Computed values

trigonal CaPdPO6 (P312, #149); r2SCAN+rVV10 (remark: doubtful: the average over energy may be far from the value at the Fermi level itself, and can even change the other way); density of states within about 0.2 eV of the Fermi energy: 0.659 states/eV per atom